| compound | case | method | remark | result |
|---|---|---|---|---|
| isolated neutral Lu–W atom pair | lowest state found, repulsive part of V(R), classical collision of moving W with stationary Lu, lab-frame projectile energy | scalar-relativistic r2SCAN | not checked against measurements | nuclear stopping cross section per target atom at a projectile energy of 205 eV 510 eV Å²; nuclear stopping cross section per target atom at a projectile energy of 615 eV 1040 eV Å²; nuclear stopping cross section per target atom at a projectile energy of 2051 eV 2120 eV Å²; nuclear stopping cross section per target atom at a projectile energy of 6152 eV 3810 eV Å² |
| a shorted capacitor of wurtzite Al0.67Sc0.33N (0001) between RuO2-ended SrRuO3(001) electrodes | 8 cation planes thick, ordered alloy with zigzag chains of the rarer cation, cubic perovskite SrRuO3 strained to fit the film, single domain | HSE06 band edges on the r2SCAN+rVV10 line-up | this method missed its lab check; the electrode is strained by up to 6.2%; an electrode reconstructed; an interface reacted; a band edge is near the Fermi level in r2SCAN+rVV10, so carriers may spill into the film | Φ$_n$ (P pointing away from the interface) 3.11 eV; Φ$_n$ (P pointing toward the interface) 1.77 eV; p-type Schottky barrier with polarisation pointing away from the interface 0.64 eV; depth of the valence-band maximum below the electrode Fermi level (P toward the interface) 1.97 eV |